monoclinic PbGe3 (C2/m) / PET-OMAD-S (machine-learned potential) / bulk modulus K 49 GPa